Calculated properties

KLiMnI4 (I-4) | r²SCAN+U+rVV10 | mean atoms-in-molecules (AIM) charge on K 0.84 e | mean atoms-in-molecules (AIM) charge on Li 0.89 e | mean atoms-in-molecules (AIM) charge on Mn 1.18 e | mean atoms-in-molecules (AIM) charge on I -0.73 e
Sr2CrO4 (P2_1/c) | r²SCAN+U | electron mass in a direction 2° away from the perpendicular to the b–c plane 6.8 m_e | electron mass transverse to that direction 3.3 m_e